Calculated properties

Compound & Method & Largest atomic magnetic moment [μB] & Magnetization [T] & Energy of the lowest non-ferromagnetic order relative to the ferromagnetic state [meV per magnetic atom] & experimental value \\
\hline
inverse trirutile Cr2WO6 & r2SCAN+U & 2.40 & 0.00 & -10 & ordered moment = 2.1 μB (tetragonal, for Cr, neutron diffraction) \\